Computed values

According to r2SCAN, SrAgO2 in C2/m has a hole mass (harmonic mean over directions) of 0.791 m_e, a shear modulus (Hill average) of 34.90 GPa, a Young's modulus (Hill average) of 92.99 GPa, a Poisson's ratio (Hill average) of 0.332, a longitudinal speed of sound in a polycrystal of 4.770 km/s and a transverse speed of sound in a polycrystal of 2.392 km/s.
According to PBEsol+D3(BJ), Cd4ZnS5 in I-4 has a hole mass (harmonic mean over directions) of 0.300 m_e.
According to r2SCAN, TeSeO₄ in Ima2 has a hole mass (harmonic mean over directions) of 1.550 m_e.
At the r2SCAN+D3(BJ)-ATM level, InAl₂P₂Sb in Imm2 shows a hole mass (harmonic mean over directions) of 0.326 m_e.